Simulation summary

Formula  Symmetry  Case  Method  Remark  Result
CuBS2  I-42d  ε_biax = +2.4% in the (001) plane, all other strains zero  PBEsol  -  orientationally averaged effective hole mass (harmonic average) 0.636 m₀; strain energy 13.08 meV atom⁻¹; average in-plane stress (σxx + σyy)/2 (tensile > 0) 6.156 GPa
ordered PbSe0.5Te0.5  R-3m  -  PBE  doubtful  orientationally averaged effective hole mass (harmonic average) 0.140 m₀
Ta2O5  Cm  +0.75% shear, axes [001] and [010]  LDA  -  orientationally averaged effective hole mass (harmonic average) 2.230 m₀; strain energy 0.145 meV atom⁻¹; shear stress 0.499 GPa
Sb2O3  Fd-3m  -  GLLB-SC  -  orientationally averaged effective hole mass (harmonic average) 1.734 m₀
wurtzite MgO  P63mc  at 4.5 GPa  PBEsol  -  orientationally averaged effective hole mass (harmonic average) 0.845 m₀
La2ScAl3O9  P-3m1  in the La2YAl3O9 lattice  r2SCAN  -  orientationally averaged effective hole mass (harmonic average) 0.832 m₀
Li2TaNbO6  Fm-3m  -  PBEsol  doubtful  orientationally averaged effective hole mass (harmonic average) 1.619 m₀
Sn3Se4S2  -  free-standing 2D crystal  PBEsol  -  orientationally averaged effective hole mass (harmonic average) 0.397 m₀
K2MgZrO4  F-43m  -  PBE  doubtful  orientationally averaged effective hole mass (harmonic average) 2.645 m₀
Na2S  P63/mmc  -  PBEsol+D3(BJ)  -  orientationally averaged effective hole mass (harmonic average) 0.535 m₀
AlN  P-6m2  -  r2SCAN  doubtful  orientationally averaged effective hole mass (harmonic average) 0.389 m₀
ordered Ge0.5Si0.5O2  Cmmm  ε_[100] = -1.6%, uniaxial  revPBE+D3(BJ)  -  orientationally averaged effective hole mass (harmonic average) 1.290 m₀; strain energy 3.592 meV atom⁻¹; stress along the uniaxial loading direction (positive for tension) -8.282 GPa